Computed values

CaZn2Se3 (space group No. 36)
functional: GGA-PBE
density ρ: 4.19 g/cm3
energy above the convex hull of competing phases: 100 meV atom⁻¹
crystal binding energy relative to isolated atoms: 3.05 eV per atom

Li2InAs (space group No. 225)
functional: r²SCAN+rVV10
density ρ: 4.70 g/cm3
energy above the convex hull of competing phases: 177 meV atom⁻¹
crystal binding energy relative to isolated atoms: 2.67 eV per atom
Fermi-level density of states: 0.03 per eV per atom